DFT results

We ran GGA-PBEsol on randomly distributed substitutional P on Al sites in scandium trialuminide (Al3Sc) in #221 (defect-to-lattice-site ratio 2.9:100, corresponding to 4% of the aluminum positions) and found that its minimum interatomic distance r_min for P-P pairs is 3.26 Å, its minimum P–Sc nearest-neighbor distance is 2.71 Å, its minimum P–Al nearest-neighbor distance is 2.69 Å, its minimum interatomic distance r_min for Sc-Sc pairs is 3.63 Å, its minimum Sc–Al nearest-neighbor distance is 2.78 Å and its minimum interatomic distance r_min for Al-Al pairs is 2.77 Å.